DFT-r2SCAN predicts that the crystalline Al<sub>3</sub>V/ZrO<sub>2</sub> interface, with 4.5 O/nm² at the interface (remark: a learned potential made the glass) has a vacuum work function of the separated metal slab of 4.308 eV and an unrelaxed work of adhesion of 2.968 J m-2.
DFT-r2SCAN predicts that the crystalline Ir<sub>3</sub>Au/Al<sub>2</sub>O<sub>3</sub> interface (remark: a learned potential made the glass) has a vacuum work function of the separated metal slab of 5.484 eV and an unrelaxed work of adhesion of 0.996 J m-2.
DFT-r2SCAN gives the crystalline Ta<sub>3</sub>Zr/ZrO<sub>2</sub> interface, with 4.5 O/nm² at the interface (remark: a learned potential made the glass) a vacuum work function of the separated metal slab of 4.451 eV and an unrelaxed work of adhesion of 3.341 J m-2.
DFT-r2SCAN predicts that the crystalline W<sub>3</sub>MoN<sub>4</sub>/ZrO<sub>2</sub> interface (remark: a learned potential made the glass) has a vacuum work function of the separated metal slab of 3.837 eV and an unrelaxed work of adhesion of 2.564 J m-2.
DFT-r2SCAN gives the crystalline Ti<sub>3</sub>MoN<sub>4</sub>/HfO<sub>2</sub> interface, with 4.5 O/nm² at the interface (remark: a learned potential made the glass) a vacuum work function of the separated metal slab of 6.268 eV.
DFT-r2SCAN gives the Pd<sub>3</sub>Al/Al<sub>2</sub>O<sub>3</sub> interface (remark: a learned potential made the glass) a vacuum work function of the separated metal slab of 4.619 eV and an unrelaxed work of adhesion of 1.098 J m-2.
DFT-r2SCAN gives the crystalline Zr<sub>3</sub>NbC<sub>4</sub>/ZrO<sub>2</sub> interface, with 7 O/nm² at the interface (remark: a learned potential made the glass) a vacuum work function of the separated metal slab of 5.103 eV.
DFT-r2SCAN gives crystalline W3TaN4 on amorphous ZrO2 with 4.5 O/nm² between them (remark: a learned potential made the glass) a vacuum work function of the separated metal slab of 6.054 eV.
DFT-r2SCAN predicts that the largely disordered HfPt/HfO<sub>2</sub> interface (remark: a learned potential made the glass) has a vacuum work function of the separated metal slab of 3.513 eV and an unrelaxed work of adhesion of 4.141 J m-2.
DFT-r2SCAN predicts that the crystalline TaAlC<sub>2</sub>/Al<sub>2</sub>O<sub>3</sub> interface (remark: a learned potential made the glass) has a vacuum work function of the separated metal slab of 4.288 eV and an unrelaxed work of adhesion of 1.897 J m-2.
DFT-r2SCAN predicts that the largely disordered Mg<sub>3</sub>Nb/HfO<sub>2</sub> interface, with 4.5 O/nm² at the interface (remark: a learned potential made the glass) has a vacuum work function of the separated metal slab of 3.902 eV.
DFT-r2SCAN predicts that crystalline Sc3Hf on amorphous HfO2 with 2 O/nm² between them (remark: a learned potential made the glass) has a vacuum work function of the separated metal slab of 3.467 eV and an unrelaxed work of adhesion of 4.112 J m-2.
DFT-r2SCAN predicts that SrW on amorphous Al2O3 (remark: a learned potential made the glass) has a vacuum work function of the separated metal slab of 2.583 eV and an unrelaxed work of adhesion of 2.343 J m-2.
DFT-r2SCAN gives the Ru<sub>3</sub>In/ZrO<sub>2</sub> interface (remark: a learned potential made the glass) a vacuum work function of the separated metal slab of 4.300 eV and an unrelaxed work of adhesion of 0.991 J m-2.
DFT-r2SCAN gives the V<sub>3</sub>Ti/Al<sub>2</sub>O<sub>3</sub> interface (remark: a learned potential made the glass) a vacuum work function of the separated metal slab of 3.615 eV and an unrelaxed work of adhesion of 3.427 J m-2.
DFT-r2SCAN predicts that the AlSi/ZrO<sub>2</sub> interface (remark: a learned potential made the glass) has a vacuum work function of the separated metal slab of 4.207 eV and an unrelaxed work of adhesion of 2.435 J m-2.
DFT-r2SCAN gives largely disordered Pb3Mg on amorphous Al2O3 with 2 O/nm² between them (remark: a learned potential made the glass) a vacuum work function of the separated metal slab of 4.157 eV and an unrelaxed work of adhesion of 2.189 J m-2.
DFT-r2SCAN predicts that the CuSc/Al<sub>2</sub>O<sub>3</sub> interface (remark: a learned potential made the glass) has a vacuum work function of the separated metal slab of 3.076 eV and an unrelaxed work of adhesion of 3.621 J m-2.
DFT-r2SCAN gives crystalline Rh on amorphous Al2O3 with 2 O/nm² between them (remark: a learned potential made the glass) a vacuum work function of the separated metal slab of 5.557 eV and an unrelaxed work of adhesion of 1.414 J m-2.
DFT-r2SCAN gives the AlNi/ZrO<sub>2</sub> interface (remark: a learned potential made the glass) a vacuum work function of the separated metal slab of 4.200 eV and an unrelaxed work of adhesion of 2.180 J m-2.
DFT-r2SCAN gives the largely disordered TcY/Al<sub>2</sub>O<sub>3</sub> interface (remark: a learned potential made the glass) a vacuum work function of the separated metal slab of 2.919 eV and an unrelaxed work of adhesion of 4.447 J m-2.
DFT-r2SCAN predicts that the Hf/HfO<sub>2</sub> interface (remark: a learned potential made the glass) has a vacuum work function of the separated metal slab of 3.558 eV and an unrelaxed work of adhesion of 3.943 J m-2.
DFT-r2SCAN gives Zr3W on amorphous Al2O3 (remark: a learned potential made the glass) a vacuum work function of the separated metal slab of 3.341 eV and an unrelaxed work of adhesion of 3.742 J m-2.
DFT-r2SCAN predicts that the HfTa/ZrO<sub>2</sub> interface (remark: a learned potential made the glass) has a vacuum work function of the separated metal slab of 3.665 eV and an unrelaxed work of adhesion of 4.203 J m-2.
DFT-r2SCAN predicts that the AlCa/HfO<sub>2</sub> interface (remark: a learned potential made the glass) has a vacuum work function of the separated metal slab of 2.845 eV and an unrelaxed work of adhesion of 2.596 J m-2.
DFT-r2SCAN gives MoPt on amorphous HfO2 (remark: a learned potential made the glass) a vacuum work function of the separated metal slab of 4.318 eV and an unrelaxed work of adhesion of 2.445 J m-2.
DFT-r2SCAN gives largely disordered AlLu on amorphous HfO2 with 4.5 O/nm² between them (remark: a learned potential made the glass) a vacuum work function of the separated metal slab of 3.364 eV.
DFT-r2SCAN gives Ru3Sr on amorphous HfO2 (remark: a learned potential made the glass) a vacuum work function of the separated metal slab of 2.561 eV and an unrelaxed work of adhesion of 2.386 J m-2.
DFT-r2SCAN gives the W<sub>3</sub>Os/HfO<sub>2</sub> interface (remark: a learned potential made the glass) a vacuum work function of the separated metal slab of 4.361 eV and an unrelaxed work of adhesion of 2.950 J m-2.
DFT-r2SCAN gives the Ti<sub>3</sub>Al/HfO<sub>2</sub> interface (remark: a learned potential made the glass) a vacuum work function of the separated metal slab of 3.554 eV and an unrelaxed work of adhesion of 3.651 J m-2.
DFT-r2SCAN gives largely disordered Lu3Nb on amorphous Al2O3 with 7 O/nm² between them (remark: a learned potential made the glass) a vacuum work function of the separated metal slab of 3.183 eV.
DFT-r2SCAN predicts that largely disordered AlBe on amorphous ZrO2 with 2 O/nm² between them (remark: a learned potential made the glass) has a vacuum work function of the separated metal slab of 4.186 eV and an unrelaxed work of adhesion of 3.122 J m-2.